GGA-PBEsol predicts that SrMgCu2Zn2 [P-3m1] has an atomic volume of 18.9 A^3/atom.

MS-B86bl gives L21 Fe2GaMn (remark: not the ground state; doubtful) a formation energy from the elements of -0.01 eV atom⁻¹.